Calculated properties

C_O-Mg_Hf in baddeleyite-type hafnium dioxide (charge -1, spin 1/2, on the O site with 3 Hf at a mean 2.08 Å, about C1 symmetry, nucleus: O with 4 Hf at 2.11 to 2.28 Å, 2.54 Å from the atom with the most spin) was studied in PBEsol on HSE06 geometries (remark: this charge is never the stable one; the sign means little, as η is near 1), where its ¹⁷O NQCC equals -1.00 MHz.
Within DFT (PBEsol), a single W adatom on the Ru(0001) surface whose outermost layer is one-quarter Pb (remark: the same calculation in r2SCAN+rVV10 missed its lab check on metal adatoms; a lower site may have been missed; the added element's arrangement is assumed; one such structure, met by chance) is found to have an adsorption energy relative to the gas-phase atom after incorporation into or restructuring of the surface of -9.845 eV.
The Mo_i defect in wurtzite gallium(III) nitride (charge +1, spin 1/2, about C3v symmetry, nucleus: Ga with 4 N at 1.82 to 2.20 Å and 1 Mo at 2.30 Å, 2.3 Å from the atom with the most spin, mean of 3 alike) was studied in HSE06 hybrid DFT (remark: the isotropic part lacks core polarization), where its Fermi contact term for ⁶⁹Ga equals -65.0 MHz and its ⁶⁹Ga anisotropic hyperfine parameter b (A∥ = a + 2b) equals 2.00 MHz.
Within ωB97X-D3(BJ), gaseous V(NtBu)F3⁺ (doublet, cation of: (tert-butylimido)trifluorovanadium) (remark: the ion is at best metastable) is found to have a V–N separation of 1.790 angstrom, a shortest centre–ligand V–F bond distance of 1.681 angstrom, a max. central atom-ligand distance d(V-F) of 1.704 angstrom, a min ∠F-V-F of 108 deg, a largest F–V–F bond angle of 123 deg and a smallest fluorine–vanadium–nitrogen angle of 104 deg.
An added O atom (bonded to 2 Si at 1.64 to 1.67 Å with an angle of 95°; 3.2 Å into the amorphous Si3N4 from the interface) at interstitial O (charge -2; 3.2 Å into the amorphous Si3N4 from the interface) in a stack of SiO2 film on Si3N4 was studied in r²SCAN ΔSCF on HSE06 geometries (remark: atoms' shifts narrowly missed their lab check; one small model of the interface; not converged with the cell's size; includes this model's interface dipole), where its ΔEB(O 1s) referenced to the average line position inside the a-SiO2 layer without the defect equals -2.38 eV.
Within r2SCAN meta-GGA, a regular Si-Si bond near the SiO2/Si0.5Ge0.5(001) interface with Si0.5Ge0.5 strained to Si (1.6 Å into the Si0.5Ge0.5 from interface 1, total charge 0, reaction: Si-Si + NH3 → Si-NH2 + H-Si) (remark: one path at one site in one model; an end point may not be fully relaxed; the start differs between HSE06 and r2SCAN; not checked against measurements) is found to have an Ea (forward) of 2.43 eV and a reaction energy of 0.71 eV.
boundary diffusion of Nb in fcc Ir along the Σ11 (113)[1-10] symmetric tilt boundary was studied in r2SCAN meta-GGA (remark: this method missed its lab check), where its activation energy Q for diffusion parallel to [1-10], incl. any defect formation equals 2.76 eV, its activation energy Q for diffusion parallel to [33-2], incl. any defect formation equals 3.81 eV, its minimum activation energy over directions, referenced to bulk diffusion equals -1.60 eV and its activation energy in the easiest direction minus the bulk value, plus the segregation energy equals -1.69 eV.
Within PBEsol ΔSCF on r²SCAN+rVV10 geometries, an O atom (bonded to H and O; donating an H bond to O) of intact adsorbed H2O2 on clean anatase-TiO2(101) slab (at a coverage of 0.86/nm²) (remark: not checked against measurements; less sure, as electrons probably drifted into a level that the hole pulls down) is found to have an O 1s binding energy shift relative to the O atom bonded to H and O in gas-phase H2O2 of -2.05 eV.